## fluorine-passivated wurtzite ZnO(10-10) with 11.9 fluorine atoms per nm², top Zn atom (originally bonded to 4 F and 1 O) carrying 2 N2H4, lateral cell area of 1.34 nm²
r2SCAN+rVV10 results
remark: a state may be metastable; the surface is metastable, as it has a lower form
atomic charge of Zn from Bader analysis: 1.41 e
overall QTAIM (Bader) charge of the ligands: 0.34 e
outward displacement of the Zn atom: 0.63 Å
minimum Zn-surface bond length: 1.95 Å
residual coordination number of the Zn atom to the surface: 3